crystal  space group  system  functional  result
SnHgEu  P6₃mc  151Eu Mössbauer spectrum  r2SCAN  Eu Mössbauer shift δ (w.r.t. EuF₃) -10.8 mm/s; quadrupole coupling eQV_zz at the Eu site 1.47 mm/s; EFG tensor eigenvalue Vzz for Eu 1.17 ×10²¹ V/m²; Eu-site field-gradient asymmetry parameter 0.00
scheelite-type europium orthovanadate  -  151Eu Mössbauer spectrum  r2SCAN  Eu Mössbauer shift δ (w.r.t. EuF₃) 1.4 mm/s
EuAl₃CmO₇  Cmm2  151Eu Mössbauer spectrum  r2SCAN  Eu Mössbauer shift δ (w.r.t. EuF₃) -13.3 mm/s; quadrupole coupling eQV_zz at the Eu site -20.30 mm/s; EFG tensor eigenvalue Vzz for Eu -16.2 ×10²¹ V/m²; Eu-site field-gradient asymmetry parameter 0.23
Sr3EuIrO6  R-3c  151Eu Mössbauer spectrum  r2SCAN  Eu Mössbauer shift δ (w.r.t. EuF₃) -0.7 mm/s